Calculated properties

crystal & case & method & remark & total energy with respect to the perovskite phase [meV per formula unit] \\
\hline
DyAlO$_3$ crystallizing in the ilmenite structure type & vanishing stress tensor & DFT (PBEsol) & not checked against measurements; the ilmenite-type cell's phonons weren't tested & 935.9 \\
ilmenite-type CdSnO3 & stress-free & r2SCAN+rVV10 & not checked against measurements; the ilmenite-type cell's phonons weren't tested & 9.9 \\
SrCeO$_3$ crystallizing in the ilmenite structure type & vanishing stress tensor & DFT (PBEsol) & not checked against measurements; the ilmenite-type cell's phonons weren't tested & 128.4 \\
SrTiO$_3$ with the defect pyrochlore structure & vanishing stress tensor & r2SCAN+rVV10 & not checked against measurements; the defect-pyrochlore cell's phonons weren't tested & 2058.0 \\